DFT results

Formula & Space group & System & Functional & Remark & Result \\
\hline
Zr₃Ti₃Ge₂As & P6̄2m & +2% biaxial strain in the (0001) plane, other dimensions held & HISS & - & theoretical band gap 0.00 eV \\
Mg₆CdO₇ & Immm & - & r²SCAN & - & lowest optical phonon at the zone centre (negative if imaginary) 95.24 cm⁻¹; mean lattice thermal conductivity at 300 K 10.71 W/(m K); mean lattice thermal conductivity at 300 K with a single isotope of each element 11.04 W/(m K) \\
SrGeNb₂O₈ & C2/m & -2% biaxial strain in the (001) plane & GGA-PBEsol & without LO-TO splitting & top optical phonon 897 cm⁻¹ \\
CsLiSnBr4Cl2 & C2 & - & rev-vdW-DF2 & - & volume 35.8 Å³ per atom \\